Computed values

HSE06 predicts that Sn replacing In (Sn_In) (site 1 of 3) in GaIn7P8 [No. 42] (on 1 of 14 sublattice sites) has a computed largest energy gap near the Fermi level of 1.158 eV and a computed electronic gap between occupied and empty levels of 0.000 eV. PBEsol predicts that Ta substituting for Ti in LiNbO3-type MgTiO3 [R3c] (1 in 8) has a substitution energy E_sub of 1.51 eV. HSE06 predicts that BiSbSc8Te6 [No. 42] has a mean density of states in a window of roughly ±0.4 eV centred on E_F of 0.432 states/eV per atom and a ΔH_mix relative to Sc4SbTe3 (Pmm2) and Sc4BiTe3 (Pmm2) of -0.323 meV/atom. r2SCAN predicts that Si replacing Ge (Si_Ge) in Ag2GeLaSn [No. 107] (on 1 of 5 sublattice sites) has a substitution energy E_sub of 0.10 eV. r2SCAN gives Cu2LiSe4Ta [No. 111] (remark: doubtful) a hole conductivity effective mass (directional harmonic mean) of 0.721 m0. TASK gives a neutral interstitial H atom (H_i) in IrSi3Th [No. 107] (cell size N_atoms = 25) a mean density of states in a window of roughly ±0.4 eV centred on E_F of 0.310 states/eV per atom. HSE06 predicts that the (010) surface of Sc3RhCo2Ge3 [Amm2] (16.6 Å film) has a mean density of states in a window of roughly ±0.2 eV centred on E_F of 0.359 states/eV per atom. BEEF-vdW predicts that Ir2Pt2Rh3 [No. 12] has a formation energy of 0.01 eV per atom. r2SCAN+D3(BJ) gives Al replacing Ga (Al_Ga) (site 4 of 5) in Ga5In3S2Se6 [No. 6] (on 1 of 10 sublattice sites) a substitution energy E_sub of -0.44 eV. HSE06 gives a (100) film of As2CaCo4 (slab thickness of about 14 Å, indexed in the ordered cell, As atoms nearest the surface replaced with Sb) (remark: doubtful) a WF of 4.91 eV. HSE06 gives the (010) surface plane of brookite O2Ti [No. 61] (film thickness 13.8 Å) an E_vac − E_CBM of 5.09 eV. When O2Ti (phase not stated) is measured, the electron affinity is 4.1 eV. vdW-DF-cx predicts that the (11-20) surface of La2IrAg [R-3m] (8.4 Å film) has a mean density of states in a window of roughly ±0.2 eV centred on E_F of 0.515 states/eV per atom.